First-principles data

formula; space group; case; theory; result; lab value
ordered Si0.5Ge0.5; P4122; -; TPSS; "theoretical max. energy gap near EF 0.447 eV; theoretical energy separation between the highest filled and lowest empty states 0.447 eV"; Si0.5Ge0.5 (alloy, amorphous): optical gap 1.45 eV (film, hydrogenated a-Si,Ge:H, about 50 at.% Ge, glow discharge, Tauc plot)
ordered W0.5Mo0.5O3; Pm; 2D slab, 1L; HSE06; theoretical minimum direct energy gap 3.503 eV; -